DFT results

- Be₄Br₆ClI [P1]: LAK (remark: doubtful: it includes the strain energy of another functional's geometry) excess enthalpy over a mechanical mixture of Cm Be₂Br₃I and Cm Be₂Br₃Cl 2.925 meV atom⁻¹